formula & symmetry & method & remark & result \\
\hline
Li2SiS3 & Cmc21 & PBEsol & without LO-TO splitting & highest optical phonon frequency at Γ 584 cm^-1 \\
CuAg2AsSe4 & I-4 & r2SCAN & - & calculated density 5.715 g/cm3; mean NN distance 2.453 Å; a-axis lattice constant 5.972 Å; c lattice constant 10.92 Å; average distance from the As site to its 4 nearest neighbors 2.395 Å \\